According to r²SCAN, hafnium nickel antimonide (Hf₃Ni₃Sb₄) (space group I4̄3d) has a shear modulus G of 71 GPa and a Young's modulus E of 181 GPa.
At the r²SCAN+D4 level, Se₆O₁₁F₂ (space group C2) shows a mean atomic volume of 14.5 Å3/atom.
According to optB86b-vdW, RbTlSnTeS₂ (space group Pnma) has a net magnetization of 0.00 Bohr magnetons per atom.
According to r²SCAN, half-Heusler LiAlSi has a κ_L along the highest-κ direction at 300 K (r2SCAN, BTE) of 20.19 W m-1 K-1.
At the r²SCAN level, copper gold aluminum telluride (CuAuAl₂Te₄) (space group I4̄2m) shows a net magnetization of 0.00 Bohr magnetons per atom.
At the r²SCAN+rVV10 level, cesium potassium tin phosphide (Cs₃K₂SnP₃) (space group P2₁/c) shows an E_form of -0.51 eV/atom.
According to r²SCAN, MgGa₆Al₅Nb₃O₂₄(2 0 1̄) (space group Cm) (remark: may be polar) has a specific surface energy of 1.29 J/m2.
According to HSE06, copper cadmium titanium selenide (Cu₂CdTiSe₄) (space group I4̄2m) has a calculated minimum vertical gap between the valence and conduction bands of 1.67 eV, a density ρ of 5.30 g/cm^3 and an E_hull (compound itself excluded from the hull) of 78 meV per atom.
According to derived from AMSET without the carriers' screening of phonons (r²SCAN's bands fitted to HSE06's, with spin-orbit coupling), and from the phonons' Boltzmann equation (r²SCAN), ruthenium phosphide (RuP₄) (space group P4₁2₁2) (temperature: 300) has a peak p-type ZT at 600 K with the lattice thermal conductivity scaled from 300 K of 0.46.
According to HSE06, calcium bismuth oxide (CaBi₂O₄) (space group C2/m) has a calculated minimum vertical gap between the valence and conduction bands of 4.00 eV.
At the r²SCAN+rVV10 level, AlSe (space group P63/mmc) shows a net magnetization of 0.00 Bohr magnetons per atom.
At the r²SCAN level, aluminum tantalum oxide (AlTaO₄) (space group P2/c) shows a bulk modulus K of 231 GPa.
According to r²SCAN+U, iron oxide (Fe₂O₃) (space group C2/m) has a density ρ of 4.78 g/cm^3 and an E_hull (compound itself excluded from the hull) of 45 meV per atom. Experiment gives Fe2O3 (hematite, R-3c) a density of 5.26 g/cm³ (from specific gravity).
According to HSE06, BeS (space group P63mc) has a calculated band-gap energy of 4.59 eV. Experiment gives BeS (F-43m) a band gap of 5.5 eV.
According to r²SCAN+rVV10, Ba3Bi4O12 (space group Im-3m) has a reflectivity difference ΔR between polarisations at λ = 633 nm of 0 points, a mean interband contribution to Im ε between 800 and 2500 nm of 4.1, a mean absorption cross section per unit volume of a small sphere in water at wavelengths from 700 to 1350 nm of 33.5 μm² per μm³ and a mean absorption cross section per unit volume of a small sphere in water at wavelengths from 400 to 700 nm of 9.2 μm² per μm³.
At the HSE06+D3 level, SbSi₃Te₆ (space group P3̄1m) shows a calculated band-gap energy of 1.05 eV.
At the r²SCAN level, RaThHg2Pb2 (space group P-6m2) shows a mean atomic volume of 33.0 Å3/atom.
According to r²SCAN+rVV10, LaRh4Sn3Sb9 (space group R3) has a bulk modulus K of 102 GPa.
According to r²SCAN, bismuth titanium oxide (Bi₂Ti₂O₇) (space group P3₁) has a shear modulus G of 39 GPa and a Young's modulus E of 104 GPa.
According to r²SCAN, gadolinium ruthenium beryllium boride (GdRuBe₂B₂) (space group Pbam) has a mean atomic volume of 11.3 Å3/atom.
At the r²SCAN level, intermetallic PdCu₃Zn₄ (space group I4/mmm) shows a net magnetization of 0.00 Bohr magnetons per atom.
According to r²SCAN+U with independent particles and r²SCAN+U's gap, lutetium manganese oxide (LuMnO₃) (space group Pnma) has a spread of the absorption onset energy E_onset between polarisations of 0.33 eV, an ε_∞ (IPA) of 6.18, an absorption coefficient at 589 nm of 19.81 per μm and a maximum theoretical power conversion efficiency (PCE) of a solar absorber layer 50 nm thick of 4.7 %.
At the an independent-particle absorption spectrum (r²SCAN+rVV10, shifted to HSE06's gap) level, Li₃Cu₃SeS₂ (space group Cmcm) shows a calculated absorption onset relative to the band gap of 0.02 eV, a birefringence value (Δn) at λ = 589 nm of 0.635 and an index of refraction n for 589 nm light of 2.99.
At the PBEsol level, intermetallic TiMnCo₄Zn₂(1 0 3) (space group P4/mmm) shows a specific surface energy of 2.60 J/m2.